[PBEsol] Mg₄HgTe₅ in R3̄m, no. 166: density of states N(E) averaged over approximately E_F ± 0.2 eV = 0.241 states/eV per atom
[HSE06] lithium bismuthate in R3c, no. 161: computed lowest direct band-gap energy E_dir = 1.952 eV [observed: LiBiO3 (Pccn): optical gap = 1.63 eV (diffuse reflectance)]
[rVV10] C₂H₁₂F₆N₆Ti in C2/m, no. 12, ε_biax = +2.4% in the (001) plane, all other strains zero: elastic strain energy = 2.923 meV per atom, avg. in-plane stress (+ = tension) = 1.867 GPa
[vdW-DF3-opt2] alpha′-Ag₃In in Pm3̄m, no. 221: density of states N(E) averaged over approximately E_F ± 0.2 eV = 0.306 states/eV per atom, mean carrier speed at the Fermi energy = 12.02 10⁵ m/s
[vdW-DF-cx] FeIr₂Zn in P4/mmm, no. 123 (remark: not the ground state): density of states N(E) averaged over approximately E_F ± 0.2 eV = 0.916 states/eV per atom, mean carrier speed at the Fermi energy = 3.795 10⁵ m/s, spin polarization ratio near the Fermi energy = 20.43 %, max. atomic spin moment m_s = 1.713 μ_B
[PBEsol] Ba₅Pt₂Sn in I4/mcm, no. 140: polycrystalline shear modulus in the Voigt-Reuss-Hill approximation = 11.93 GPa, isotropic Young's modulus in the Voigt–Reuss–Hill (VRH) scheme = 31.53 GPa, elastic constant C11 = 43.82 GPa, elastic constant C12 = 30.31 GPa, elastic constant C13 = 20.56 GPa, elastic constant C33 = 38.36 GPa
[r2SCAN+rVV10] Ta₂NbWSe₈ in Pmm2, no. 25: largest Ta–ligand distance in the first coordination shell = 2.607 Å
[r2SCAN+D3(BJ)] C₉H₉ClO₃ in P2₁, no. 4, under an applied pressure of 1.5 GPa (remark: doubtful: two programs disagree under rVV10): electron band mass = 5.98 m_0
[PBEsol] InBN₂ in R3m, no. 160 (remark: doubtful): mean clamped-ion dielectric constant = 7.998, n_∞ (orientational average) = 2.828
[SevenNet-0 (machine-learned potential)] Ti3NbAl12 in Im-3m: V/N = 15.8 Å³ per atom
[SevenNet-0 (machine-learned potential)] KCaTa₂O₆ in Cmmm, no. 65: V/N = 13.0 Å³ per atom
[r2SCAN+D3(BJ)] WMo₂Se₄Te₂ in P6̄m2, no. 187: E_form = -0.49 eV/atom